Computed values

diniobium carbide [P-3m1], under an applied pressure of 12 GPa by PBEsol => volume per atom 13.2 Å³ per atom
aluminum antimonide, [110] axis strained uniaxially by -2.4% by PBEsol => static relative permittivity 13.1; vs observed: unstrained AlSb (F-43m): static permittivity = 11 (300 K)
Sr2PtSO6 [I4/m] by HSE06@PBE => computed min. direct gap 3.164 eV
VTaO5 [Cm], [100] axis strained uniaxially by +3% by PBEsol => hole effective mass m_h* harmonically averaged over directions 2.407 m_0, strain energy 6.993 meV atom⁻¹, stress along the uniaxial loading direction (positive for tension) 5.952 GPa
In2Ag [I4/mmm] by PBEsol => unit-cell edge length a 3.150 Å, c lattice constant 13.03 Å, mass density 8.673 g/cm^3, average nearest-neighbor distance 2.989 Å
CuPt-ordered GaP0.5As0.5, (0001)-plane biaxial strain: +2% by AM05 (remark: without LO-TO splitting) => maximum zone-center phonon frequency (no LO-TO splitting) 347 cm^-1
C, sheet, -1.6% biaxial strain in its plane by AM05 => workfunction 4.32 eV
Ru3W [Pmmm] by LDA => computed energy gap 0.00 eV
GaAsP2S6 [R3], in the unit cell of GaAsP2Se6 by rVV10 => computed min. direct gap 1.117 eV
GeSiN2O [Cc] by optB88-vdW (remark: doubtful: it includes the strain energy of another functional's geometry) => formation energy -1.18 eV atom⁻¹
GaInPAs [P3m1], -2.4% equibiaxial strain in (0001), other strain components zero by HSE03 => computed min. direct gap 0.668 eV
CuAgLa2Sb4 [P-4m2] by MACE-MPA-0 (machine-learned potential) => volume per atom 26.2 Å³ per atom
CuRu3 [P-6m2] by PET-OMat-S (machine-learned potential) => elastic stiffness c44 95.22 GPa, ν_H 0.280, polycrystalline longitudinal sound velocity 5.963 km/s, aggregate shear-wave velocity V_S 3.297 km/s, Θ_D (elastic) 459.1 K
Bi2Al2Cd [Cmmm] by MACE-MPA-0 (machine-learned potential) => formation energy 0.23 eV atom⁻¹
Bi2ZnCdK2 [P-6m2] by r²SCAN0 (remark: doubtful: the step to a band edge, which was taken from another method's bands, may not hold here) => computed energy gap 0.00 eV
WTaS4, isolated sheet by PBEsol => workfunction 5.87 eV